According to r2SCAN, a (001)-oriented surface of double perovskite Ca$_{2}$ScSbO$_{6}$ (Ca$_{2}$O$_{2}$ termination above 2 O, from the bulk band edges) has a valence band maximum below the vacuum level of 5.06 eV.
At the r2SCAN level, a (111)-oriented surface of bismuth palladium oxide (Bi$_{3}$PdO$_{7}$) (C222$_{1}$) (O termination above Bi) shows an E$_{vac}$ − E$_{F}$ of 4.96 eV.
At the r2SCAN with HSE06 band edges level, Ho$_{\mathrm{Cd}}$ in CdPtGeO$_{5}$ (C2/c) (in equilibrium with the host's decomposition products) (remark: further charges may be stable) shows a formation energy at the VBM for charge state +1 of 0.24 eV and a formation energy at the VBM for charge state 0 of 1.99 eV.
According to r2SCAN, hafnium niobium carbide (HfNb$_{2}$C$_{3}$) (P-3m1) has a density of states at the Fermi energy including spin-orbit interaction of 0.26 per eV per atom and a cohesive energy with SOC of 7.73 eV/atom.
According to r2SCAN, a (110)-oriented surface of beta-SnWO$_{4}$ (SnO termination above O, from the bulk band edges) has a CBM depth below vacuum of 2.75 eV.
At the HSE06 level, Sb$_{\mathrm{Si}}$ in C40 CrSi$_{2}$ (P6$_{2}$22) shows a (0/1+) defect level above the top of the valence band of 0.84 eV and a (0/1+) defect level below the bottom of the conduction band of 0.53 eV.
At the r2SCAN+rVV10 level, a (100)-oriented surface of gold indium telluride (AuIn$_{5}$Te$_{8}$) (C2) (2 Te (out of InTe$_{2}$) termination above In (out of InTe$_{2}$) and Te, from the bulk band edges) shows a CBM depth below vacuum of 4.69 eV.
According to r2SCAN+rVV10, the (100) surface of SrLaO (C2/m) (ending in Sr over Sr and 2 La) has an E$_{surf}$ of 0.42 J/m^2.
According to HSE06, a (110)-oriented surface of sulvanite Cu$_{3}$NbSe$_{4}$ (P-43m) (a half layer of Cu$_{2}$Se$_{2}$ termination above CuNbSe$_{2}$, from the bulk band edges) has a CBM depth below vacuum of 3.09 eV.
According to r2SCAN with HSE06 band edges, Sn$_{\mathrm{In}}$ in calcium indium sulfide (CaIn$_{2}$S$_{4}$) (Cccm) (under the most favorable growth conditions for the defect) has an energy of defect formation with the Fermi level at the gap centre of 0.20 eV.
According to r2SCAN with HSE06 band edges, F$_{\mathrm{O}}$ in Dy(IO$_{3}$)$_{3}$ (P2$_{1}$/c) (position 4e, fractional coordinates 0.37, 0.66, 0.05, with the crystal's decomposition phases as atomic reservoirs) has a formation energy at the VBM for charge state +1 of -0.67 eV and a formation energy at the VBM for charge state -1 of 4.62 eV.
According to HSE06, interstitial Cu in 3C-SiC (F-43m) has a (0/1+) defect level below the bottom of the conduction band of 0.04 eV.
At the r2SCAN+rVV10 level, a (100)-oriented surface of Cd$_{2}$Sn$_{2}$SbP$_{3}$ (C2) (a half layer of SbP termination above Sn, from the bulk band edges) shows a CBM depth below vacuum of 4.64 eV.
At the r2SCAN level, a (110)-oriented surface of Gd-Mn-Al compound GdMn$_{4}$Al$_{8}$ (I4/mmm) (a half layer of Mn termination above 2 Al) shows a local moment on the manganese atoms nearest the surface of 3.80 Bohr magnetons and a local moment on the gadolinium atoms nearest the surface of 7.25 Bohr magnetons.
At the r2SCAN with HSE06 band edges level, Ag$_{\mathrm{i}}$ in silver cadmium oxide (Ag$_{2}$CdO$_{4}$) (I4$_{1}$/a) (in equilibrium with the host's decomposition products) (remark: further charges may be stable) shows an energy of defect formation with the Fermi level at the gap centre of 2.12 eV.
At the r2SCAN+rVV10 level, stannite-type Cu$_{2}$ZnSiTe$_{4}$ shows a formation enthalpy of -0.21 eV/atom.